compound & functional & shortest distance to an Ru atom at the transition state of the lowest-barrier hop [Å] & adatom height at the transition state of the easiest hop, relative to the clean surface's outermost atom [Å] & Bader charge at the transition state for the most favourable hop [e] & abs(μ$_{spin}$) on the adatom (Hirshfeld, easiest-hop saddle) [Bohr magnetons] \\
\hline
single Ti atom adsorbed on Ru(10$\bar{1}$0) & DFT-PBEsol & 2.21 & 1.39 & 1.08 & 0.00 \\